Simulation summary

[rev-vdW-DF2] F at a subsurface interstitial site of Sc-terminated ScSi(010), axes c < a < b, the most weakly bound atom of an adsorbed layer of 10.3 F atoms/nm² (6 per cell), with the others left on the surface, most stable site up to 2.15 Å deep (remark: metastable, as a structure with another adatom moved lies lower): F height above the topmost atoms of the clean surface = 0.19 Å, nearest-neighbor F–Sc distance = 1.81 Å, distance from F to its nearest F neighbor in the adlayer = 2.73 Å, Bader charge on F = -0.71 e
[rev-vdW-DF2] atomic F on the Si/Ti-terminated C54-TiSi2(131) surface, axes a < b < c, the most weakly bound atom of an adsorbed layer of 5.4 F atoms/nm² (4 per cell), with the others left on the surface, most stable site: F height above the topmost atoms of the clean surface = 1.21 Å, nearest-neighbor F–Si distance = 1.74 Å, distance from F to its nearest F neighbor in the adlayer = 2.84 Å, Bader charge on F = -0.84 e
[rev-vdW-DF2] transition state for diffusion of F into the Mo/Si-terminated tetragonal MoSi2(110) surface, the most weakly bound atom of an adsorbed layer of 9.3 F atoms/nm² (5 per cell), with the others left on the surface, between its most stable site on the surface and that 2.15 to 4.3 Å deep (remark: the saddle leads to a state with another adatom moved): F height above the topmost atoms of the clean surface = -2.86 Å, nearest-neighbor F–Si distance = 1.79 Å, nearest-neighbor F–Mo distance = 2.15 Å, distance from F to its nearest F neighbor in the adlayer = 5.00 Å, Bader charge on F = -0.93 e
[rev-vdW-DF2] F* on Si-terminated PtSi(011), axes b < a < c, the most weakly bound atom of an adsorbed layer of 5.1 F atoms/nm² (4 per cell), with the others left on the surface, most stable site: F height above the topmost atoms of the clean surface = 1.52 Å, nearest-neighbor F–Si distance = 1.61 Å, distance from F to its nearest F neighbor in the adlayer = 3.75 Å, Bader charge on F = -0.82 e